crystal  symmetry  theory  m*_DOS (electrons) [m_e]  NC (300 K) [cm⁻³]  CB1–CB2 separation [eV]  effective mass of holes [m_e]  density of states effective mass of holes [m_e]  effective density of states in the valence band at 300 K [cm⁻³]
triclinic C14H13NO3S  P-1  r²SCAN+rVV10  6.4  4e+20  0.38  25  11  9.8e+20
double perovskite Cs2NaScF6  -  r2SCAN  26  3.3e+21  0.00  11  37  5.6e+21